{"compound": "rhombohedral Sn2Ge5Se7", "space_group": "R-3m, #166", "system": "biaxially strained by +1.5% in the (0001) plane", "method": "PBEsol", "V/N [Å3/atom]": 23}
{"compound": "tetragonal CoAu7", "space_group": "I4/mmm, #139", "method": "SevenNet-0 (machine-learned potential)", "remark": "doubtful", "formation energy from the elements [eV/atom]": 0.2}
{"compound": "tetragonal Mn2Pd12BiSb", "space_group": "I4/mmm, #139", "system": "spin polarisation off", "method": "r2SCAN", "a-axis length [Å]": 5.578, "lattice constant c [Å]": 15.79, "crystal density [g/cm³]": 11.61, "mean nearest-neighbour distance [Å]": 2.703}
{"compound": "orthorhombic Zr3SnN", "space_group": "Cmcm, #63", "method": "PBEsol", "DOS within ~0.2 eV of E_F [states/eV per atom]": 0.470, "modulus of rigidity (Hill average) [GPa]": 70.33, "E_VRH [GPa]": 181.9, "VRH Poisson's ratio": 0.293, "aggregate compressional wave velocity V_P [km/s]": 5.644, "polycrystalline transverse sound velocity [km/s]": 3.054}